Calculated properties

Q: What does r2SCAN+D3(BJ) give for a nanosheet of Hf2TiS3Se3 (Cm) (layer number N = 1)?
A: The enthalpy of formation is -1.55 eV atom⁻¹.

Task: estimate the WC result for TiO2 (P6222).
Answer: enthalpy of formation -3.09 eV atom⁻¹
Measurements on TiO2 (phase not stated) find a formation enthalpy of -939.7 kJ/mol (298.15 K).